Computed values

tolbachite (copper(II) chloride) by r2SCAN+D4 -> ρ<sub>calc</sub> 3.44 g/cm^3, energy above the convex hull of competing phases -154 meV atom⁻¹ [expt.: density = 3.386 g/cm³]
AlGaBe<sub>2</sub>O<sub>5</sub> [C2] by r2SCAN -> ρ<sub>calc</sub> 4.32 g/cm^3, energy above the convex hull of competing phases 154 meV atom⁻¹, cohesive energy E<sub>c</sub> 5.81 eV atom⁻¹